First-principles data

[PBEsol] MoMnNi₁₄ (space group P4/mmm): average DOS within approximately ±0.4 eV of the Fermi level = 1.490 states/eV per atom, spin polarization P close to the Fermi level = -17.26 %, largest local magnetic moment (spin contribution) = 2.977 μ_B